Computed values

PET-OMat-S+D3(BJ) (machine-learned potential) run on orthorhombic mercury zinc telluride Hg4ZnTe5(1 0 0) surface in Imm2, t_film = 4.5 Å finished: surface energy per unit area = 0.26 J/m2
PBEsol run on In5P3Sb2 in R3m, (11-20) surface, 4.3 Å film finished: E_vac − E_CBM = 3.71 eV
PET-MAD-S 1.6 (machine-learned potential) run on tetragonal In2SeTe in P4/mmm finished: bulk modulus = 46 GPa
r²SCAN run on monoclinic Ge6PbSi4Sn in Pm finished: ΔH_mix relative to SnSi2Ge3 (Pmn21) and PbSi2Ge3 (Pmn21) = 0.805 meV/atom